Computed values

compound & space group & case & theory & remark & surface energy [J/m²] \\
\hline
NaLi$_3$SiO$_4$(1 0 1) & I4/m & - & DFT (r2SCAN) & may be polar & 0.89 \\
Ti$_2$Si$_3$(0 0 1) & Fmmm & - & DFT (r2SCAN) & - & 1.65 \\
Fe$_2$Pd$_6$Cu(0 1 0) & Fmmm & - & DFT (r2SCAN) & - & 1.50 \\
SrCaTiNbO$_6$(1 1 0) & F$\bar{4}$3m & - & r²SCAN+rVV10 & - & 1.50 \\
Ni$_8$Zn(2 1 1) & I4/mmm & - & DFT (r2SCAN) & - & 2.27 \\
Rh$_2$Sn$_3$(10$\bar{1}$1) & P6$_3$/mmc & - & DFT (r2SCAN) & - & 1.14 \\
beta1-Cu$_3$Al(1 1 1) & - & - & DFT (r2SCAN) & - & 1.84 \\
Pt7In & Fm-3m & (111) surface & DFT (r2SCAN) & - & 1.48 \\
Ta$_5$Mo$_4$Fe(1 0 5) & P4/mmm & - & DFT (r2SCAN) & - & 2.85 \\
LaGeSbO6 & P312 & (10-11) surface & r²SCAN+rVV10 & - & 1.26 \\
RuCuBe$_2$(3 1 0) & P4/mmm & - & DFT (r2SCAN) & - & 2.89 \\
SrAu$_2$Se$_2$(1 1 0) & I4$_1$/amd & - & DFT (r2SCAN) & may be polar & 0.79 \\
Ag2Ga2Te3S & C2 & (210) surface & r²SCAN+rVV10 & - & 0.47 \\
Zr$_2$Ga$_3$(1 1 0) & Fdd2 & - & r²SCAN+rVV10 & - & 2.00 \\
Cu2In2SeS3 & C2 & (11-1) surface & DFT (r2SCAN) & - & 0.49 \\
Sc$_2$ZrN$_3$(1 0 3) & Immm & - & DFT (r2SCAN) & - & 1.47 \\
InSn$_2$As(1 0 0) & I$\bar{4}$2d & - & r²SCAN+rVV10 & - & 0.61 \\
Sc$_4$Sb$_3$Te(2 0 1) & Cmmm & - & r²SCAN+rVV10 & - & 0.67 \\
CoRu$_2$B$_2$(2 1 1) & P4/mbm & - & DFT (r2SCAN) & - & 2.42 \\
MgNi$_4$O$_6$(1 3 0) & Cmcm & - & DFT (r2SCAN) & - & 1.01 \\
LuPtP(2 1 0) & Pnma & - & DFT (r2SCAN) & - & 0.95 \\
InWO$_4$(1 0 0) & P2/c & - & DFT (r2SCAN) & - & 0.61 \\
CsN3O4 & Pca21 & (011) surface & DFT (r2SCAN) & - & 0.16 \\
La$_2$Ni$_4$CuGe$_3$(1 0 2) & P$\bar{4}$m2 & no spin & DFT (r2SCAN) & - & 1.35 \\
AgAuAl$_2$O$_4$(21$\bar{3}$0) & P$\bar{6}$m2 & - & DFT (r2SCAN) & - & 1.33 \\
Zr$_4$RuPd(2 1 1) & I422 & - & DFT (r2SCAN) & - & 1.65 \\
Sr$_2$(O$_2$)F$_2$(0 0 1) & C2/m & - & DFT (r2SCAN) & - & 0.32 \\
Sr$_3$Au$_2$Zn$_3$(0 1 0) & Cmcm & - & DFT (r2SCAN) & - & 0.56 \\
Hg$_2$GeTe$_4$(1 0 0) & I$\bar{4}$ & - & r²SCAN+rVV10 & - & 0.39 \\
Na$_2$In$_2$SiS$_6$(1 1 0) & Cc & - & r²SCAN+rVV10 & - & 0.46 \\
Ba24FeZr5O36 & P1 & (01-2) surface & DFT (r2SCAN) & - & 0.64 \\
Hg3ZnS4 & P-43m & (100) surface & r²SCAN+rVV10 & may be polar & 1.56 \\